Calculated properties

compound	case	theory	remark	result
breakdown of COH already adsorbed on Ni/Si-terminated NiSi(111) into OH* and adsorbed C	-	harmonic transition-state theory on r2SCAN+rVV10//rev-vdW-DF2	the same calculation in rev-vdW-DF2 missed its lab check on barriers	lg(k_fwd/s⁻¹) at 200 °C 10.2; lg(k_fwd/s⁻¹) at 300 °C 10.6; lg(k_fwd/s⁻¹) at 400 °C 10.9
F-43m InP containing 6.1×10²⁰ cm⁻³ of Si_In defects (3.12% of In sites)	neutral dopants in a periodic supercell, undoped r2SCAN+rVV10 lattice parameters	r²SCAN	the same calculation in HSE06 missed its lab check	change in optical m* on switching on spin-orbit coupling for the pristine host in the rigid-band approximation (RBA) at the same n-type carrier density 1 %
amorphous InGaZnO4 quenched at 3 K/ps	O atom (bonded to 1 In and 2 Zn; 3.59 Å from the defect) at an O vacancy holding one H (charge +1; as H on metal; the missing O was bonded to 1 In, 1 Ga and 2 Zn; nearest metals Zn at 1.8 Å, In at 2.2 Å, Zn at 2.3 Å, Zn at 3.0 Å and Ga at 3.1 Å)	LAK on r2SCAN geometries	such values missed their lab check; a learned potential made the glass	electric quadrupole coupling constant C_Q of the O-17 nucleus 2.97 MHz
amorphous phase of In-Ga-Zn-O with 3:2:1 cation stoichiometry	O atom (bonded to 3 In and 1 Ga; 3.30 Å from the defect) at an O vacancy (charge 0; the missing O was bonded to 2 In and 2 Ga; nearest metals In at 1.9 Å, Ga at 2.2 Å, In at 2.3 Å, Ga at 2.4 Å and In at 2.9 Å)	LAK on r2SCAN geometries	such values missed their lab check; a learned potential made the glass	electric quadrupole coupling constant C_Q of the O-17 nucleus 1.87 MHz
wurtzite gallium(III) nitride	Ga-site Bi (Bi_Ga), charge state q = 0	HSE	-	minimum principal value of the onsite force-constant tensor Φii of the bismuth atom 18.3 eV/Å²; on-site force constant of Bi along the intermediate principal axis 19.1 eV/Å²; on-site spring constant k_max of bismuth in the direction of greatest stiffness 19.1 eV/Å²
TiO2 in the rutile structure with Er on 2 of the Ti sites and 1 O site left vacant in 8 formula units	most stable arrangement identified, unstressed, Imm2 (No. 44), ideal rutile frame with a ≤ b	r2SCAN+rVV10	not checked against measurements; undoped rutile TiO2 comes out much too soft; includes local shifts around the defects	mean Ti polar displacement along the a axis 0.076 Å; mean Ti polar displacement along the b axis 0.076 Å; mean Ti polar displacement along the c axis 0.000 Å; formal-charge ionic polarization 10.0 μC/cm²
α-cristobalite SiO2(101) surface with 4.9 single silanol groups/nm²	reaction O-H* + GeMe4 → O-GeMe3* + CH4 (first ligand exchange), computational cell spanning 1.63 nm^2	transition-state theory on HSE06-D3(BJ)//r2SCAN+rVV10	r2SCAN+rVV10 missed its lab check on barriers	log10 of the reaction rate per free site (s⁻¹) from the gas phase at 1 Torr and 100 °C -15.7; log10 of the reaction rate per free site (s⁻¹) from the gas phase at 1 Torr and 200 °C -12.2; log10 of the reaction rate per free site (s⁻¹) from the gas phase at 1 Torr and 300 °C -9.8; log10 of the reaction rate per free site (s⁻¹) from the gas phase at 1 Torr and 400 °C -8.2; log10 of the rate constant (s⁻¹) for reaction from the adsorbed state at 100 °C -11.2; log10 of the rate constant (s⁻¹) for reaction from the adsorbed state at 200 °C -6.4
initially bare MgO(100) surface at HBr coverage of 0.7 nm⁻²	reaction HBr(g) → HBr(surface, split or whole), in-plane supercell area: 1.41 nm2	HSE06//r2SCAN+rVV10	not checked against measurements	ΔEr averaged over coverage from 0 to this value -1.32 eV